Computed values

## diamond cubic Si (space group #227), pair made of a substitutional N dopant and the C interstitial, lowest-energy configuration for each charge state
DD-r2SCAN results
acceptor level (−1/0) above E_v: 0.95 eV
linear pressure coefficient of ε(0/-1) − E_VBM: -15 meV/GPa
pressure dependence of the (0/-1) level depth below E_C, d(E_C − E_T)/dP: -2 meV/GPa

## O_N(inner) in freestanding 1L MoSi2N4
r2SCAN+rVV10 results
remark: depends on the cell's size; the carrier is lower when delocalised; such values missed their lab check
acceptor level (−1/0) above E_v: 2.31 eV
acceptor level (−1/0) below E_c: -0.40 eV
CTL (0/-1) w.r.t. vacuum: -3.17 eV

## ZnGaInO4 (space group #10), pair made of Ga-site Sn and the F interstitial, cation-ordered structure, lowest-energy configuration for each charge state
r2SCAN meta-GGA results
remark: one charge would lose its carrier to a band; not checked against measurements
donor level (0/+1) above E_v: -0.16 eV
linear pressure coefficient of ε(+1/0) − E_VBM: -30 meV/GPa
pressure dependence of the (+1/0) level depth below E_C, d(E_C − E_T)/dP: 50 meV/GPa

## an extra Ni atom in hydrogenated amorphous silicon carbonitride (SiCN:H) with 39% H, mean over cells' lowest sites
PBEsol on r2SCAN geometries results
remark: not checked against measurements; the glass is a bond-switching model
donor level (0/+1) above E_v: 0.79 eV
acceptor level (−1/0) above E_v: 2.59 eV

## 4H-SiC, Si-site Pt, hexagonal Si site, spin moment 1 μB in charge state +1 and 2 μB in charge state 0
DD-r2SCAN results
remark: the spin is unsure
donor level (0/+1) above E_v: 1.27 eV
donor level (0/+1) below E_c: 2.23 eV

## palladium atom replacing molybdenum in a free-standing 2H-MoTe2 monolayer
r2SCAN+rVV10 + SOC results
remark: such values missed their lab check
double donor level (+1/+2) above E_v: -0.54 eV
double donor level (+1/+2) below E_c: 1.58 eV
CTL (+2/+1) w.r.t. vacuum: -5.49 eV
donor level (0/+1) above E_v: 0.14 eV
donor level (0/+1) below E_c: 0.90 eV
CTL (+1/0) w.r.t. vacuum: -4.80 eV

## (CH)_S defect in isolated 1L 1T-SnS2
HSE06 hybrid DFT results
remark: such values missed their lab check
transition level (−1/+1) above E_v: 1.23 eV
transition level (−1/+1) below E_c: 1.29 eV
CTL (+1/-1) w.r.t. vacuum: -6.21 eV

## SH substituting for Se in freestanding single-layer InSe
HSE06 hybrid DFT results
remark: such values missed their lab check
transition level (−1/+1) above E_v: 1.68 eV
transition level (−1/+1) below E_c: 0.58 eV
CTL (+1/-1) w.r.t. vacuum: -4.75 eV

## beta-Si3N4, Si-site Ta, total spin moment of 1 μB in the -2 charge state and 0 μB in the -3 charge state
HISS results
remark: this method missed its lab check
triple acceptor level (−3/−2) above E_v: 6.13 eV
triple acceptor level (−3/−2) below E_c: 0.50 eV

## rhombohedral Sb2Te3 (space group R-3m), interstitial Na
HSE06 + a hydrogenic model with r2SCAN's band mass results
remark: an unsure finite-size correction; a lower state may be missing; spin-orbit coupling matters here, and is left out; this method missed its lab check
donor level (0/+1) above E_v: 0.43 eV
donor level (0/+1) below E_c: 0.00 eV

## cubic Sc2O3, F interstitial
r2SCAN with HSE06 band edges results
remark: a lower state may be missing; a charge may not be stable; the host's gap may be too narrow; the carriers probably lie mostly on the host's atoms; the guest may have taken a host atom's site
transition level (−1/+1) above E_v: 1.31 eV
transition level (−1/+1) below E_c: 4.38 eV

## baddeleyite-type HfO2, Ti interstitial, total spin moment of 0 μB in the 0 charge state and 1 μB in the -1 charge state
DD-r2SCAN results
remark: the spin is unsure
acceptor level (−1/0) above E_v: 5.62 eV
acceptor level (−1/0) below E_c: 0.96 eV

## carbon interstitial embedded in the layer of an unsupported 1T-HfS2 monolayer
r2SCAN+rVV10 + SOC results
remark: the same atoms are lower as another defect; one charge is never the lowest in HSE06 (negative U); such values missed their lab check
double donor level (+1/+2) above E_v: 0.41 eV
double donor level (+1/+2) below E_c: 1.16 eV
CTL (+2/+1) w.r.t. vacuum: -6.23 eV
donor level (0/+1) above E_v: 0.38 eV
donor level (0/+1) below E_c: 1.18 eV
CTL (+1/0) w.r.t. vacuum: -6.26 eV

## cubic diamond (C), F interstitial
G0W0@r2SCAN + r2SCAN relaxation energies results
remark: a lower state may be missing; the host's gap may be too narrow; not converged with the cell's size; not checked against measurements
donor level (0/+1) above E_v: 3.85 eV

## single Se interstitial in the interior of a freestanding, 2% biaxially compressed 2H-WSe2 monolayer
HSE06 hybrid DFT results
remark: the same atoms are lower as another defect; such values missed their lab check
acceptor level (−1/0) above E_v: 2.00 eV
acceptor level (−1/0) below E_c: 0.15 eV
CTL (0/-1) w.r.t. vacuum: -3.41 eV
double acceptor level (−2/−1) above E_v: 2.41 eV
double acceptor level (−2/−1) below E_c: -0.26 eV
CTL (-1/-2) w.r.t. vacuum: -2.99 eV

## germanium atom replacing sulfur in a free-standing 2H-WS2 monolayer
HSE06 hybrid DFT results
remark: such values missed their lab check
acceptor level (−1/0) above E_v: 1.32 eV
acceptor level (−1/0) below E_c: 1.04 eV
CTL (0/-1) w.r.t. vacuum: -4.79 eV
double acceptor level (−2/−1) above E_v: 2.37 eV
double acceptor level (−2/−1) below E_c: -0.01 eV
CTL (-1/-2) w.r.t. vacuum: -3.74 eV